InCsI2 [C2/c] by DFT (PBEsol) -> formation energy per atom -1.1 eV per atom
Cd2Mg2Se2TeS [P1] by r2SCAN+D4 -> calculated E_g 2.1 eV
PtGeSi [P4/nmm] by SevenNet-0 (machine-learned potential) -> B_0 119 GPa
In5AuLa [P4/mmm] by DFT (PBEsol) -> lowest zone-centre optic mode frequency (negative when imaginary) 57.95 cm-1, basal-plane resistivity due to electron-phonon scattering at room temperature 17.95 micro-ohm cm, phonon resistivity ρ_ph parallel to c at room temperature 29.09 micro-ohm cm, electron-phonon interaction constant lambda 0.486, 300 K electron mean free path 7.765 nm
Mo3Nb2 [R-3m], at a pressure of 6 GPa by r2SCAN meta-GGA -> lattice constant a 4.490 Å, length of lattice vector c 13.83 Å, D_calc 9.773 g cm⁻³, mean nearest-neighbor separation 2.726 Å, shortest Mo–neighbor distance in the first coordination shell 2.715 Å, longest Mo–X distance (X = first-shell neighbor) 2.785 Å
Mo2TiHfSi4 [Pm] by r2SCAN meta-GGA -> mean distance d_avg of the 7 nearest atoms from the Hf site 2.686 Å
VYB4 [P6/mmm] by MS1 -> D(E) averaged from about 0.2 eV below to about 0.2 eV above E_F 0.206 states/eV per atom
Y6O [P-31m] by DFT (PBEsol) -> electron-phonon resistivity at 300 K 70 micro-ohm cm
SnGaKSeS3 [P1] by HLE17 -> conduction-band effective mass 0.81 m_0
BeNa2GeSe3S [P1], biaxially strained by -1.5% in the (001) plane by r2SCAN meta-GGA -> calculated minimum direct band gap 2.802 eV
Al4Rh3Ru [P4/mmm] by AM05 -> atomic volume 13 Å3/atom
HOF [P212121], at 2 GPa by HSE06+D3 -> lowest zone-centre optic mode frequency (negative when imaginary) 83.73 cm-1